LaScNiS3 (P2_1/m), (010) surface plane, film 9.3 angstroms in thickness | HSE06 | calculated smallest direct gap 0.248 eV
LuSeO3F (P2_1/m), (010) surface plane, film 3.4 angstroms in thickness | r2SCAN | calculated smallest direct gap 4.932 eV